Calculated properties

formula, symmetry, system, functional, lowest optical phonon frequency at Γ (imaginary shown as negative) [cm-1]
AlAu2Cd, P4/mmm, -, PET-OMat-S (machine-learned potential), 42.66
BaN6 (barium azide), Fddd, -, PET-MAD-S 1.6 (machine-learned potential), 53.52
CuAuYMg, F-43m, -, PET-OMat-S (machine-learned potential), 60.25
HfLa2N, Immm, -, r2SCAN, 97.70
AcNaSbH, P-6m2, +1% axial strain in the [0001] direction, PBEsol, 64.44
SnP (tin monophosphide), C2/m, -, r²SCAN+rVV10, 54.51
In2Sc4N, I4/mmm, -, MACE-MPA-0 (machine-learned potential), 74.64
CdB2TiO6, R-3, -, revPBE0, 134.5